RPBE gives diffusion of the interstitial F along the Σ3 (112)[1-10] symmetric tilt grain boundary in L12 Al3Sc (remark: not checked against measurements) an E_seg relative to the same defect in bulk Al3Sc (negative = bound) of -0.99 eV.